DFT results

Within r2SCAN+U+rVV10, zinc molybdate [C2/m, #12] is found to have a formation energy per atom of -1.85 eV atom⁻¹. Experimentally, ZnMoO4 (P-1) has a formation enthalpy of -1139.7 kJ/mol. ZnBe2Te3 [Imm2, #44] was studied in HSE06 with spin-orbit coupling where it matters, at 300 K, where its hole density-of-states effective mass (HSE06) equals 0.43 m0. Within DFT (r2SCAN), the (20-21) surface of GdNi2Al3 [P6/mmm] is found to have a surface energy σ of 1.70 J/m^2. Nd2NiRu [P2_1/m, #11] was studied in DFT (r2SCAN), where its formation energy per atom equals -0.23 eV atom⁻¹.